{"formula": "C16H16CuN4O8", "sg": "P-1, triclinic", "xc": "r2SCAN+rVV10", "Vzz(Cu) [×10²¹ V/m²]": -16.1, "asymmetry parameter of the electric field gradient at Cu": 0.25, "magnitude of the Cu quadrupole coupling constant [MHz]": 85.7, "Cu NQR frequency ν_NQR (highest line) [MHz]": 43.3}